Calculations on Au₅CuBi₄ (I4) with r2SCAN yield a bulk modulus K of 76 GPa.
With B3LYP, we obtain for a neutral interstitial oxygen atom (Oᵢ) in Zr₂SnPtSe₈ (P3m1) (cell size N_atoms = 36) a calculated widest DOS gap near the Fermi level EF of 0.936 eV and a calculated E_gap (HOMO-LUMO) of 0.936 eV.
With HSE06, we obtain for the (110) surface of Ti2RuNi2Al5 (P4/mmm) (8.2 Å film) an electronic density of states near the Fermi level (within about 0.2 eV) of 0.425 states/eV per atom.
With r2SCAN, we obtain for Ag substituting for Au (site 1 of 2) in Sr4Au3Bi (I4/mmm) (1 in 15) an electronic density of states near the Fermi level (within about 0.4 eV) of 0.464 states/eV per atom.
With LAK, we obtain for a neutral bromine-on-chlorine antisite defect (BrCl) (site 4 of 6) in FrBrCl₃ (P1) (30-atom supercell, referenced to the pure elements) (remark: doubtful: it includes the strain energy of another functional's geometry) an E_f of -0.12 eV.
Calculations on SrYGa (P4/nmm) with r2SCAN yield an electronic density of states near the Fermi level (within about 0.4 eV) of 0.464 states/eV per atom.
With PET-OMat-S (machine-learned potential), we obtain for a neutral gallium vacancy (VGa) in Sc₃RhGa₂ (P4/mmm) (24-atom supercell, referenced to the pure elements) (remark: doubtful: it relaxed to a cell whose proportions differ from the given one's by over 8%) an E_f of 1.46 eV.
Calculations on an Y₅PtAu₄(101) slab (P4/mmm) (13.9 Å thick film) with HSE12s yield a WF of 3.38 eV.